Calculated properties

orthorhombic GaOF (space group Pnma, orthorhombic), (100) slab / DFT-r2SCAN / ionization potential: 8.35 eV
monoclinic Na3NbO4 (space group C2/m, monoclinic), (010) slab / r2SCAN+rVV10 / ionization potential: 4.49 eV
NaAlSi3O8 (space group P-1), (100) surface / DFT-r2SCAN / ionization potential: 6.70 eV
AgAlO2 (space group P63/mmc), (10-10) surface / r2SCAN+U+rVV10 / ionization potential: 5.38 eV